First-principles data

formula	case	functional	remark	result
aqueous cleavage of the Sn-O bond of Sn(OH)3-OGa(OH)2(H2O) (a cluster model of an oxide of In, Ga, Zn or Sn, such as IGZO or ITO) by HF with H3O⁺	3 further explicit waters, etchant at 1 mol/L, its parts already together, a path on which the metal first binds the new group	ωB97M-V/SMD//B3LYP-D4	this method missed its lab check; includes the metal's uptake of water; the metal may hold too few waters; forms with a further bridge, which can be much lower, were left out	Gibbs free energy of the reactant complex relative to the separated reactants at 25 °C -85.1 kJ mol⁻¹; activation free energy from the separated reactants to the first transition state (Sn–F bond formation) at 25 °C -56.0 kJ mol⁻¹; relative free energy ΔG of IM1 at 25 °C (bond still intact, new ligand other than water at the metal centre, separated reactants taken as zero) -119.0 kJ mol⁻¹; G_rel of intermediate 2 after coordination of a new non-water ligand to the metal and before bond cleavage (25 °C, reference: separated reactants) -64.3 kJ mol⁻¹; G(TS3, Sn-O breaking) − ΣG(isolated reactants) at 25 °C -61.0 kJ mol⁻¹; Gibbs free energy change from the separated reactants to the product complex at 25 °C -111.3 kJ mol⁻¹
aqueous cleavage of the Ge-Ge bond of Ge(GeH3)(OH)2-GeH3 (a cluster model of germanium) by acid hydrolysis with H3O⁺	3 further explicit waters, etchant at 1 mol/L, direct path with no adduct	PBE0-D3(BJ)/SMD//B3LYP-D4	this method missed its lab check; probably too high, as the hydronium must stay beside the bond	Gibbs free energy of the reactant complex relative to the separated reactants at 25 °C 10.2 kJ mol⁻¹; Gibbs energy of the transition state relative to the separated reactants (Ge-O forms, Ge-Ge breaks and H transfer, 25 °C) 170.7 kJ/mol; Gibbs free energy change from the separated reactants to the product complex at 25 °C 23.3 kJ mol⁻¹
oxidation of the Si–Si bond in the silicon cluster model Si(SiH₃)₂(OH)-SiH₃ by HO₂⁻ in aqueous solution	1 further explicit water, etchant at 1 mol/L, multistep oxidation	LC-ωPBE-D3(BJ)/SMD//B3LYP-D4	this method missed its lab check; with so few waters the separated reactants lie too high, so the etchant seems too reactive	Gibbs free energy of the reactant complex relative to the separated reactants at 25 °C -7.8 kJ mol⁻¹; activation free energy from the separated reactants to the first transition state (Si–O bond formation) at 25 °C 20.9 kJ mol⁻¹; G(adduct intermediate) − G(separated reactants) at 25 °C 1.4 kJ mol⁻¹; Gibbs free energy change from the separated reactants to the product complex at 25 °C -525.2 kJ mol⁻¹
the aqueous cleavage of the Si-O bond of SiF3-OB(OH)3⁻ (a cluster model of borosilicate glass) by HF2⁻	3 further explicit waters, etchant at 1 mol/L, associative path	LC-ωPBE-D3(BJ)/SMD//B3LYP-D4	this method missed its lab check; continuum solvation is poor at so high a charge	Gibbs free energy of the reactant complex relative to the separated reactants at 25 °C 32.3 kJ mol⁻¹; activation free energy from the separated reactants to the first transition state (Si–F bond formation) at 25 °C 41.3 kJ mol⁻¹; relative Gibbs energy of intermediate 1 (adduct, 25 °C, separated reactants = 0) -1.0 kJ mol⁻¹; Gibbs free energy of TS2 (Si–O bond formation with H transfer) relative to the separated reactants at 25 °C 26.2 kJ mol⁻¹; ΔG of the second intermediate vs. separated reactants (adduct, 25 °C) -1.4 kJ mol⁻¹; Gibbs free energy of TS3 (H transfer) relative to the separated reactants at 25 °C -1.9 kJ mol⁻¹
aqueous cleavage of the Si-Cl bond of Si(OSiH3)(OH)2-Cl (a cluster model of SiO2 with leftover Cl) by F⁻	3 further explicit waters, etchant at 1 mol/L, associative path	ωB97M-V/C-PCM//B3LYP-D4	this method missed its lab check	Gibbs free energy of the reactant complex relative to the separated reactants at 25 °C -0.7 kJ mol⁻¹; activation free energy from the separated reactants to the first transition state (Si–F bond formation) at 25 °C 16.3 kJ mol⁻¹; G(adduct intermediate) − G(separated reactants) at 25 °C -19.1 kJ mol⁻¹; ΔG(isolated reactants → transition state 2) for cleavage of the Si–Cl bond at 25 °C -21.7 kJ mol⁻¹; Gibbs free energy change from the separated reactants to the product complex at 25 °C -81.9 kJ mol⁻¹
aqueous oxidation of the Si-H bond of Si(OSiH3)3-H (a cluster model of silicon's native oxide) by ClO⁻	3 further explicit waters, etchant at 1 mol/L, multistep oxidation	PBE0-D3(BJ)/SMD//B3LYP-D4	this method missed its lab check	Gibbs free energy of the reactant complex relative to the separated reactants at 25 °C 42.5 kJ mol⁻¹; activation free energy from the separated reactants to the first transition state (Si–O bond formation) at 25 °C 48.2 kJ mol⁻¹; G(adduct intermediate) − G(separated reactants) at 25 °C 36.9 kJ mol⁻¹; Gibbs energy of the second transition state relative to the separated reactants (H-O forms, Si-H breaks and O-Cl breaks, 25 °C) 58.3 kJ/mol; Gibbs free energy change from the separated reactants to the product complex at 25 °C -399.4 kJ mol⁻¹
silicon–carbon bond rupture by HF together with a second HF in water for the SiF₃–CH₃ cluster representing a low-k organosilicate	3 further explicit waters, etchant at 1 mol/L, its parts already together, associative path	PBE0-D3(BJ)/SMD//B3LYP-D4	this method missed its lab check	Gibbs free energy of the reactant complex relative to the separated reactants at 25 °C 29.9 kJ mol⁻¹; free energy of TS1 (Si–F formation with H transfer) relative to the isolated reactants at 25 °C 47.5 kJ mol⁻¹; G(adduct intermediate) − G(separated reactants) at 25 °C 40.4 kJ mol⁻¹; Gibbs energy of the second transition state relative to the separated reactants (Si-F forms, Si-C breaks and H transfer, 25 °C) 141.7 kJ/mol; Gibbs free energy change from the separated reactants to the product complex at 25 °C -75.9 kJ mol⁻¹
hydrolytic cleavage of the Si-Si bond of SiH₂(OH)-SiF₃ in liquid water (cluster model for Si)	3 further explicit waters, in pure water, associative path	ωB97M-V/C-PCM//B3LYP-D4	this method missed its lab check	Gibbs free energy of the reactant complex relative to the separated reactants at 25 °C 13.6 kJ mol⁻¹; relative Gibbs energy of intermediate 1 (adduct, 25 °C, separated reactants = 0) 28.8 kJ mol⁻¹; ΔG of the second intermediate vs. separated reactants (adduct, 25 °C) 57.5 kJ mol⁻¹; ΔG(isolated reactants → IM3) at 25 °C (bond broken and new group on the center in IM3) 35.3 kJ mol⁻¹; Gibbs free energy change from the separated reactants to the product complex at 25 °C -98.9 kJ mol⁻¹
aqueous oxidation of the Si-Si bond of SiH-Si across the dimer of a nine-atom cage cut from Si(100) and capped with H (a cluster model of silicon) by peracetic acid	3 further explicit waters, etchant at 1 mol/L, one-step oxidation	ωB97M-V/SMD//B3LYP-D4	this method missed its lab check	Gibbs free energy of the reactant complex relative to the separated reactants at 25 °C 24.4 kJ mol⁻¹; Gibbs energy of the transition state relative to the separated reactants (2 Si-O bonds form, Si-Si breaks, O-O breaks and 4 H transfers, 25 °C) 111.1 kJ/mol; Gibbs free energy change from the separated reactants to the product complex at 25 °C -454.9 kJ mol⁻¹
borosilicate glass B-O scission by HF (aqueous, cluster model B(OH)F-OSi(OH)₃)	3 further explicit waters, etchant at 1 mol/L, associative path	LC-ωPBE-D3(BJ)/SMD//B3LYP-D4	this method missed its lab check	Gibbs free energy of the reactant complex relative to the separated reactants at 25 °C 21.2 kJ mol⁻¹; free energy of TS1 (B–F formation with H transfer) relative to the isolated reactants at 25 °C 36.5 kJ mol⁻¹; relative Gibbs energy of intermediate 1 (adduct, 25 °C, separated reactants = 0) -9.5 kJ mol⁻¹; ΔG of the second intermediate vs. separated reactants (adduct, 25 °C) 10.6 kJ mol⁻¹; G(TS3, B-O breaking) − ΣG(isolated reactants) at 25 °C 34.2 kJ mol⁻¹; Gibbs free energy change from the separated reactants to the product complex at 25 °C 1.9 kJ mol⁻¹
rupture of the silicon–oxygen bond of the low-k organosilicate model compound Si(CH₃)₂(OH)-OSiH₃ by the F⁻ anion in an aqueous medium	3 further explicit waters, etchant at 1 mol/L, associative path	r²SCAN-D4/SMD//B3LYP-D4	this method missed its lab check	Gibbs free energy of the reactant complex relative to the separated reactants at 25 °C 20.9 kJ mol⁻¹; activation free energy from the separated reactants to the first transition state (Si–F bond formation) at 25 °C 66.0 kJ mol⁻¹; G(adduct intermediate) − G(separated reactants) at 25 °C 61.4 kJ mol⁻¹; ΔG(isolated reactants → transition state 2) for cleavage of the Si–O bond at 25 °C 73.0 kJ mol⁻¹; Gibbs free energy change from the separated reactants to the product complex at 25 °C 26.8 kJ mol⁻¹
Si-Si bond cleavage in Si(SiH₃)₂(OH)-SiH₃ (a cluster model of silicon) by HCl in aqueous solution	3 further explicit waters, etchant at 1 mol/L, its parts already together, direct path with no adduct	DLPNO-CCSD(T)/CBS//B3LYP-D4 plus ωB97M-V/SMD solvation	this method missed its lab check	Gibbs free energy of the reactant complex relative to the separated reactants at 25 °C 12.8 kJ mol⁻¹; G(TS) − G(separated reactants) at 25 °C for forming Si-Cl, breaking Si-Si and transferring 2 H 128.6 kJ mol⁻¹; Gibbs free energy change from the separated reactants to the product complex at 25 °C -56.4 kJ mol⁻¹